DFT results

PBEsol gives the (001) face of monoclinic calcium pyroselenite (C2/c) (5.4 Å thick film) a surface energy per unit area of 0.21 J m⁻².